Computed values

Within r²SCAN+rVV10, an unsupported orthorhombic GeO2(110) film (α-PbO2 type, Pbcn, 4 cation layers) (indexing cell 4.3 Å × 5.3 Å × 4.8 Å, H2O uptake of 2 per 33 Å² per side) (remark: not checked against measurements) is found to have a surface stress fxx (x along the 4.77 Å cell edge, tensile > 0) of -1.02 N/m, a surface stress f⊥ (perpendicular to the 4.77 Å cell edge, positive for tension) of -0.17 N/m and an absolute shear surface stress along the 4.77 Å lattice vector of 0.00 N/m.